Q: What does r2SCAN+U give for Fe₃NiO₅F (P2₁)?
A: The ΔH_f is -1.73 eV/atom.

Task: estimate the r2SCAN+rVV10 result for CoNiTe₃ (C2/m).
Answer: ΔH_f -0.18 eV/atom

Q: What does r2SCAN+U give for FeCsO₂ (P2₁)?
A: The ΔH_f is -1.72 eV/atom.

Task: estimate the GGA-PBEsol result for Nb₅As₄ (I4/m).
Answer: ΔH_f -0.66 eV/atom